Within HSE06 hybrid DFT, a N_C-F_C pair in 4H-SiC (4H polytype, charge -1, spin 1/2, on the hexagonal site of C and the quasi-cubic site of C, about C1 symmetry, nucleus: C with 4 Si at 1.87 to 1.93 Å, 4.71 Å from the atom with the most spin) is found to have a principal ¹³C hyperfine value (smallest in size) of 33.7 MHz, a principal ¹³C hyperfine value (middle in size) of 34.0 MHz, a principal ¹³C hyperfine value (largest in size) of 44.9 MHz and a core-polarization part of the isotropic ¹³C hyperfine coupling of -3.00 MHz.